Calculations on lanthanum-site sodium in fergusonite LaNbO₄ (on 1 of 4 sublattice sites) with r2SCAN (remark: doubtful: it includes the strain energy of another functional's geometry) yield an energy of substitution of 10.07 eV.
Calculations on indium-site lead in Ni₂Au₂In (C2/c) (on 1 of 6 sublattice sites) with PBEsol yield an energy of substitution of 0.87 eV.
Calculations on Ta substituting for Zr in ZrSiC2 (P3m1) (1 in 9) with LDA (remark: doubtful: it includes the strain energy of another functional's geometry) yield an energy of substitution of 0.38 eV.
Calculations on Ag substituting for Cu in RuCu2Al6 (P-3m1) (1 in 8) with WC (remark: doubtful: it includes the strain energy of another functional's geometry) yield an energy of substitution of 0.35 eV.
Calculations on copper-site palladium in LaCuO₃ (Imma) (on 1 of 8 sublattice sites) with PBEsol yield an energy of substitution of 0.23 eV.
Calculations on oxygen-site chlorine (site 4 of 4) in Ba₃Sn₂O₇ (Cmmm) (on 1 of 14 sublattice sites) with r2SCAN yield an energy of substitution of 0.90 eV.
Calculations on silver-site zinc in AgCu₆ (R3̄) (on 1 of 4 sublattice sites) with r2SCAN yield an energy of substitution of -0.71 eV.
With PET-OMat-S (machine-learned potential), we obtain for As substituting for P in Pd5ZnP (P4/mmm) (1 in 4) an energy of substitution of 0.65 eV.
Calculations on Pt substituting for Al in MoSi2-type Au2Al (I4/mmm) (1 in 9) with BLYP (remark: doubtful: it includes the strain energy of another functional's geometry) yield an energy of substitution of 1.18 eV.
Calculations on Hf substituting for Mg in akimotoite (MgSiO3) (R-3) (1 in 14) with MACE-MPA-0 (machine-learned potential) yield an energy of substitution of 1.71 eV.
Calculations on tantalum-site silver in TaTe₄ (C2/c) (on 1 of 6 sublattice sites) with vdW-DF3-opt2 (remark: doubtful: it includes the strain energy of another functional's geometry) yield an energy of substitution of 2.73 eV.
With r2SCAN, we obtain for tin-site vanadium in ZnGa₂SnN₄ (Pmm2) (on 1 of 4 sublattice sites) an energy of substitution of -2.04 eV.
With r2SCAN, we obtain for cadmium-site lithium in Cs₃CdCl₅ (I4/mcm) (on 1 of 4 sublattice sites) an energy of substitution of 0.84 eV.
With PET-MAD-S 1.6 (machine-learned potential), we obtain for Ge substituting for P in Zn2Si2PAs3 (C2) (1 in 4) an energy of substitution of 1.41 eV.
Calculations on tellurium-site tin in 1T-TiTe₂ (P3̄m1) (on 1 of 18 sublattice sites) with r2SCAN (remark: doubtful: it includes the strain energy of another functional's geometry) yield an energy of substitution of 1.99 eV.
With LDA, we obtain for tin-site copper in PbSnS₂ (R3̄m) (on 1 of 8 sublattice sites) (remark: doubtful: it includes the strain energy of another functional's geometry) an energy of substitution of 1.19 eV.
With HSE06, we obtain for Ge substituting for Al in YAlC (Cmcm) (1 in 12) (remark: doubtful) an energy of substitution of 0.72 eV.
With HSE06, we obtain for sulfur-site antimony (site 2 of 3) in Zn₆S₃Se₂Te (Cm) (on 1 of 9 sublattice sites) (remark: doubtful: it includes the strain energy of another functional's geometry) an energy of substitution of 2.90 eV.
With r2SCAN, we obtain for aluminum-site tantalum in CaTi2O4-type MgAl₂O₄ (on 1 of 12 sublattice sites) (remark: doubtful) an energy of substitution of 4.91 eV.
Calculations on Pt substituting for Pd in PdCuZn2 (P4/mmm) (1 in 8) with PET-OMAD-S (machine-learned potential) yield an energy of substitution of -0.11 eV.
Calculations on calcium-site hafnium in Ca₂Zn₃InGa₄ (C222) (on 1 of 6 sublattice sites) with HSE06 (remark: doubtful: it includes the strain energy of another functional's geometry) yield an energy of substitution of 1.56 eV.
With r2SCAN, we obtain for ruthenium-site technetium in FeSi-type RuSi (P2₁3) (on 1 of 16 sublattice sites) an energy of substitution of 0.36 eV.
With SevenNet-0+D3(BJ) (machine-learned potential), we obtain for S substituting for Se in 1T-HfSe2 (P-3m1) (1 in 18) an energy of substitution of -0.49 eV.
Calculations on tungsten-site tantalum (site 2 of 2) in W₂TiMoSe₈ (Cm) (on 1 of 4 sublattice sites) with MS1 (remark: doubtful: it includes the strain energy of another functional's geometry) yield an energy of substitution of -0.75 eV.